| Crystal | Case | Theory | Remark | Result |
|---|---|---|---|---|
| perovskite SrTiO3:Ba (4 Ba_Sr per 8 f.u.) | one quasi-random cell, stress-free, space group Cc | r2SCAN+rVV10 | not checked against measurements | proportion of the valence band edge derived from oxygen states 0.99; Ti contribution to the conduction band minimum 0.92; O contribution to the conduction band minimum 0.06 |
| perovskite-structured CdHfO3 | R3c symmetry, under stress-free conditions | r2SCAN+rVV10 | not checked against measurements | proportion of the valence band edge derived from oxygen states 0.88; proportion of the valence band edge derived from cadmium states 0.11; Cd contribution to the conduction band minimum 0.43; O contribution to the conduction band minimum 0.33; Hf contribution to the conduction band minimum 0.24 |
| SrTiO3 (perovskite, 8 f.u. cell, 1 La in place of Sr, 1 Sc in place of Ti) | one quasi-random cell, stress-free, space group R3 | r2SCAN+rVV10 | not checked against measurements | proportion of the valence band edge derived from oxygen states 0.96; Ti contribution to the conduction band minimum 0.92; O contribution to the conduction band minimum 0.05 |
| perovskite-type SrTiO3/SrZrO3 superlattice with (001) interfaces | 1/1 cation-layer stacking, stress-free Pc structure | r2SCAN+rVV10 | not checked against measurements | proportion of the valence band edge derived from oxygen states 0.97; Ti contribution to the conduction band minimum 0.87; O contribution to the conduction band minimum 0.10 |
| perovskite SrTiO3:Zr (1 Zr_Ti per 4 f.u.) | coherently strained (001) film, biaxial ε∥ = +3%, P1 symmetry | r2SCAN+rVV10 | not checked against measurements; for one orientation of the dopants; its symmetry isn't settled | proportion of the valence band edge derived from oxygen states 0.97; Ti contribution to the conduction band minimum 0.83; Zr contribution to the conduction band minimum 0.08; O contribution to the conduction band minimum 0.06 |
| Ruddlesden-Popper Ba2HfO4 | (001) film at +2% biaxial strain, space group I4/mmm | r2SCAN+rVV10 | not checked against measurements; functionals give different space groups | proportion of the valence band edge derived from oxygen states 0.92; proportion of the valence band edge derived from barium states 0.05; Ba contribution to the conduction band minimum 0.93; O contribution to the conduction band minimum 0.07 |
| rs-MgO (16-f.u. supercell, 4 Mg replaced with Be) | stress-free P1 structure, one SQS configuration | r2SCAN+rVV10 | not checked against measurements | proportion of the valence band edge derived from oxygen states 0.97; O contribution to the conduction band minimum 0.51; Mg contribution to the conduction band minimum 0.33; Be contribution to the conduction band minimum 0.16 |
| anatase TiO2:Hf (4 Hf_Ti per 8 f.u.) | stress-free P21 structure, one SQS configuration | r2SCAN+rVV10 | not checked against measurements | proportion of the valence band edge derived from oxygen states 0.97; Ti contribution to the conduction band minimum 0.94 |
| anatase-phase TiO2 in which 1 Sc and 1 P replace Ti atoms in a cell of 8 formula units | space group Cm, lowest-energy configuration sampled, fully relaxed at zero pressure | r2SCAN+rVV10 | not checked against measurements | proportion of the valence band edge derived from oxygen states 0.94; proportion of the valence band edge derived from titanium states 0.06; Ti contribution to the conduction band minimum 0.96 |
| anatase-phase TiO2 in which 1 In and 1 Sb replace Ti atoms in a cell of 8 formula units | most favorable arrangement found, P1 symmetry, no external stress | r2SCAN+rVV10 | not checked against measurements | proportion of the valence band edge derived from oxygen states 0.95; Ti contribution to the conduction band minimum 0.98 |
| a (001) superlattice of perovskite SrTiO3 and CaZrO3 | 1 and 1 cation planes in turn, stress-free, space group Pc | r2SCAN+rVV10 | not checked against measurements | proportion of the valence band edge derived from oxygen states 0.95; Ti contribution to the conduction band minimum 0.86; O contribution to the conduction band minimum 0.11 |
| perovskite SrTiO3 with 2 Nb for Ti and 1 Sr vacancy in 4 formula units | lowest arrangement found, stress-free, space group C2 | r2SCAN+rVV10 | not checked against measurements | proportion of the valence band edge derived from oxygen states 0.98; Ti contribution to the conduction band minimum 0.58; Nb contribution to the conduction band minimum 0.36 |
| perovskite-structured BaTiO3 | epitaxial (110) film, 0% in-plane biaxial strain, R3m symmetry | r2SCAN+rVV10 | not checked against measurements | proportion of the valence band edge derived from oxygen states 0.99; Ti contribution to the conduction band minimum 0.89; O contribution to the conduction band minimum 0.10 |
| perovskite BaTiO3 with 1 Al for Ti and 1 Ta for Ti in 8 formula units | lowest arrangement found, stress-free, space group Cm | r2SCAN+rVV10 | not checked against measurements | proportion of the valence band edge derived from oxygen states 0.99; Ti contribution to the conduction band minimum 0.78; Ta contribution to the conduction band minimum 0.14; O contribution to the conduction band minimum 0.07 |
| perovskite SrTiO3:Ba (3 Ba_Sr per 4 f.u.) | lowest arrangement found, (110) film at +2% biaxial strain, space group Pm | r2SCAN+rVV10 | not checked against measurements; for one orientation of the dopants | proportion of the valence band edge derived from oxygen states 0.99; Ti contribution to the conduction band minimum 0.89; O contribution to the conduction band minimum 0.09 |
| rutile TiO2 | (001) film strained 50% of the way to the lattice of WO2, space group I-4 | r2SCAN+rVV10 | not checked against measurements | proportion of the valence band edge derived from oxygen states 0.94; proportion of the valence band edge derived from titanium states 0.06; Ti contribution to the conduction band minimum 0.96 |
| rutile TiO2 supercell (8 formula units) containing 1 oxygen vacancy and 2 Y substituting for Ti | most energetically favorable configuration examined, (101) film epitaxially constrained to the SnO2 lattice, symmetry P1 | r2SCAN+rVV10 | not checked against measurements | proportion of the valence band edge derived from oxygen states 0.99; Ti contribution to the conduction band minimum 0.93; O contribution to the conduction band minimum 0.05 |
| rutile TiO2 supercell (8 formula units) containing 1 oxygen vacancy and 2 Al substituting for Ti | (101) film, biaxial strain ε = 0%, minimum-energy configuration among those sampled, Cm space group | r2SCAN+rVV10 | not checked against measurements | proportion of the valence band edge derived from oxygen states 0.98; Ti contribution to the conduction band minimum 0.89; O contribution to the conduction band minimum 0.09 |
| a (110) superlattice of rock-salt MgO and CaO | 2 and 2 cation planes in turn, stress-free, space group Pmmn | r2SCAN+rVV10 | not checked against measurements | proportion of the valence band edge derived from oxygen states 0.99; Ca contribution to the conduction band minimum 0.91; O contribution to the conduction band minimum 0.07 |
| a (001) superlattice of perovskite SrTiO3 and BaTiO3 | 2 and 2 cation planes in turn, stress-free, space group Cm | r2SCAN+rVV10 | not checked against measurements | proportion of the valence band edge derived from oxygen states 0.99; Ti contribution to the conduction band minimum 0.92; O contribution to the conduction band minimum 0.06 |
| TiO2 with a rutile-type crystal structure | monoclinic Cm-phase film, (111) orientation, biaxial strain of -3% | r2SCAN+rVV10 | not checked against measurements | proportion of the valence band edge derived from oxygen states 0.99; Ti contribution to the conduction band minimum 0.96 |
| rutile TiO2 supercell (16 formula units) containing 1 oxygen vacancy and 2 Al substituting for Ti | coherent (110) epitaxy on RuO2, most stable of the configurations tested, Cm | r2SCAN+rVV10 | not checked against measurements; the rutile cell can't hold a distortion that may lower it; for one orientation of the dopants | proportion of the valence band edge derived from oxygen states 0.99; Ti contribution to the conduction band minimum 0.93; O contribution to the conduction band minimum 0.06 |
| (Sb + N)-doped rutile TiO2 (8-f.u. cell, 1 Ti replaced with Sb, 1 O replaced with N) | lowest-energy config. found, stress = 0, s.g. Imm2 | r2SCAN+rVV10 | not checked against measurements | proportion of the valence band edge derived from oxygen states 0.71; proportion of the valence band edge derived from nitrogen states 0.20; proportion of the valence band edge derived from titanium states 0.08; Ti contribution to the conduction band minimum 0.82; O contribution to the conduction band minimum 0.11; Sb contribution to the conduction band minimum 0.07 |
| perovskite SrTiO3 with 2 La for Sr and 1 Sr vacancy in 8 formula units | lowest arrangement found, stress-free, space group P-4m2 | r2SCAN+rVV10 | not checked against measurements | proportion of the valence band edge derived from oxygen states 0.98; Ti contribution to the conduction band minimum 0.93; O contribution to the conduction band minimum 0.05 |
| Ruddlesden-Popper-type Sr5Ti4O13 | (001) film clamped to the lattice of SrVO3, space group Ccce | r2SCAN+rVV10 | not checked against measurements | proportion of the valence band edge derived from oxygen states 0.96; Ti contribution to the conduction band minimum 0.95 |
| (Sc + Cl)-doped rutile TiO2 (8-f.u. cell, 1 Ti replaced with Sc, 1 O replaced with Cl) | space group Cm, lowest-energy configuration sampled, fully relaxed at zero pressure | r2SCAN+rVV10 | not checked against measurements | proportion of the valence band edge derived from oxygen states 0.93; proportion of the valence band edge derived from chlorine states 0.06; Ti contribution to the conduction band minimum 0.93; O contribution to the conduction band minimum 0.06 |
| TiO2 in the rutile structure with V on 1 of the Ti sites and N on 1 of the O sites in 8 formula units | space group Cm, lowest-energy configuration sampled, fully relaxed at zero pressure | r2SCAN+rVV10 | not checked against measurements | proportion of the valence band edge derived from oxygen states 0.82; proportion of the valence band edge derived from nitrogen states 0.09; proportion of the valence band edge derived from vanadium states 0.05; V contribution to the conduction band minimum 0.51; Ti contribution to the conduction band minimum 0.41; O contribution to the conduction band minimum 0.07 |
| perovskite SrTiO3:Si (1 Si_Ti per 8 f.u.) | R-3 symmetry, under stress-free conditions | r2SCAN+rVV10 | not checked against measurements | proportion of the valence band edge derived from oxygen states 0.98; Ti contribution to the conduction band minimum 0.95 |
| BaTiO3 (perovskite, 8 f.u. cell, 1 Y in place of Ti, 1 F in place of O) | most favorable arrangement found, P1 symmetry, no external stress | r2SCAN+rVV10 | not checked against measurements | proportion of the valence band edge derived from oxygen states 0.99; Ti contribution to the conduction band minimum 0.89; O contribution to the conduction band minimum 0.09 |
| (Ga, Sb) co-doped rutile TiO2 with 2 Ga and 2 Sb on Ti sites in 8 formula units | lowest arrangement found, stress-free, space group Cmmm | r2SCAN+rVV10 | not checked against measurements | proportion of the valence band edge derived from oxygen states 0.99; Ti contribution to the conduction band minimum 0.70; O contribution to the conduction band minimum 0.12; Ga contribution to the conduction band minimum 0.09; Sb contribution to the conduction band minimum 0.09 |
| periodic anatase TiO2/SnO2 (100) heterostructure | 1 and 1 cation planes in turn, stress-free, space group Pmma | r2SCAN+rVV10 | not checked against measurements | proportion of the valence band edge derived from oxygen states 0.95; Ti contribution to the conduction band minimum 0.98 |
| perovskite SrTiO3:Ca (7 Ca_Sr per 8 f.u.) | one quasi-random cell, stress-free, space group Pm | r2SCAN+rVV10 | not checked against measurements | proportion of the valence band edge derived from oxygen states 0.95; Ti contribution to the conduction band minimum 0.94 |